Formula & Case & Method & Remark & Result \\
\hline
one Sr atom on free-standing pristine monolayer 1H-MoTe2 & at the transition state for passing through & r2SCAN+rVV10 & - & atom–sheet distance, measured from the sheet's mid-plane 1.26 angstrom; net atomic charge of Sr from Bader analysis 1.27 e; Hirshfeld moment on Sr 0.06 Bohr magnetons; total spin moment of the cell 0 Bohr magnetons; distance of closest approach between Sr and Te atoms 2.79 angstrom; distance of closest approach between Sr and Mo atoms 2.99 angstrom \\
one manganese atom on an unsupported, defect-free monolayer of GaSe & at its deepest site & r2SCAN+rVV10 & - & atom–sheet distance, measured from the sheet's mid-plane 0.00 angstrom; net atomic charge of Mn from Bader analysis 0.35 e; Hirshfeld moment on Mn 2.99 Bohr magnetons; total spin moment of the cell 3 Bohr magnetons; distance of closest approach between Mn and Ga atoms 2.47 angstrom \\
single Mo atom on free-standing ML 1T-TiS2 with a top-bottom S vacancy pair at the shortest possible separation & at its deepest site & r2SCAN+rVV10 & a lower state that displaces an atom of the sheet isn't counted & atom–sheet distance, measured from the sheet's mid-plane 1.48 angstrom; net atomic charge of Mo from Bader analysis 0.85 e; Hirshfeld moment on Mo 0.36 Bohr magnetons; total spin moment of the cell 4 Bohr magnetons; distance of closest approach between Mo and S atoms 2.43 angstrom; distance of closest approach between Mo and Ti atoms 2.53 angstrom \\
one Xe atom on free-standing monolayer h-BN with a six-atom hole (one ring) whose 6 rim atoms each carry one H & in its physisorption well & r2SCAN+rVV10 & - & distance along the surface normal from the sheet mid-plane 2.90 angstrom; in-plane offset d∥ relative to the defect center 0.26 angstrom; net atomic charge of Xe from Bader analysis 0.01 e; nearest-neighbor distance from guest Xe to sheet H 3.46 angstrom; nearest-neighbor distance from guest Xe to sheet B 4.06 angstrom; displacement of the most displaced sheet atom 0.26 angstrom \\
single K adatom on suspended graphene containing a H-passivated divacancy, one H on each of its 4 edge atoms & where it lands & r2SCAN+rVV10 & this method missed its lab check & atom–sheet distance, measured from the sheet's mid-plane 2.54 angstrom \\
one Se atom on free-standing monolayer h-BN with a divacancy & at the transition state for passing through & r2SCAN+rVV10 & bonds of the sheet break open & distance along the surface normal from the sheet mid-plane 0.00 angstrom; net atomic charge of Se from Bader analysis -0.15 e; magnetic moment in the PAW sphere of Se 0.00 μB; nearest-neighbor distance from guest Se to sheet B 1.95 angstrom; nearest-neighbor distance from guest Se to sheet N 2.02 angstrom; displacement of the most displaced sheet atom 0.61 angstrom \\
one Pb atom on free-standing monolayer 1H-WS2 with two S vacancies, one in each face and as close as they can be & at the transition state for passing through & r2SCAN+rVV10 & - & atom–sheet distance, measured from the sheet's mid-plane 0.00 angstrom; net atomic charge of Pb from Bader analysis -0.07 e; Hirshfeld moment on Pb 0.00 Bohr magnetons; total spin moment of the cell 0 Bohr magnetons; distance of closest approach between Pb and W atoms 2.54 angstrom; deformation energy of the sheet 6.38 eV \\
Cs adatom on free-standing DV-graphene with 4 rim C atoms exchanged for O & where it lands & r2SCAN+rVV10 & this method missed its lab check & atom–sheet distance, measured from the sheet's mid-plane 2.29 angstrom \\
isolated Mn atom on unsupported graphene with a carbon divacancy & at the transition state for passing through & r2SCAN+rVV10 & - & atom–sheet distance, measured from the sheet's mid-plane 0.00 angstrom; net atomic charge of Mn from Bader analysis 1.27 e; Hirshfeld moment on Mn 3.24 Bohr magnetons; total spin moment of the cell 3 Bohr magnetons; distance of closest approach between Mn and C atoms 1.85 angstrom; deformation energy of the sheet 2.22 eV \\
one In atom on free-standing graphene with a single C vacancy, at 6% biaxial tension & where it lands & r2SCAN+rVV10 & this method missed its lab check & atom–sheet distance, measured from the sheet's mid-plane 0.94 angstrom \\
one Al atom on free-standing monolayer 1H-MoS2 with two S vacancies, one in each face and as close as they can be, at 4% biaxial tension & at the transition state for passing through & r2SCAN+rVV10 & - & atom–sheet distance, measured from the sheet's mid-plane 0.00 angstrom; net atomic charge of Al from Bader analysis 1.30 e; Hirshfeld moment on Al 0.07 Bohr magnetons; total spin moment of the cell 1 Bohr magnetons; distance of closest approach between Al and Mo atoms 2.43 angstrom; deformation energy of the sheet 2.12 eV \\
Cd on free-standing 1L h-BN with an H-passivated single-ring hexavacancy, one H on each of its 6 edge atoms & where it lands & r2SCAN+rVV10 & this method missed its lab check & atom–sheet distance, measured from the sheet's mid-plane 2.63 angstrom \\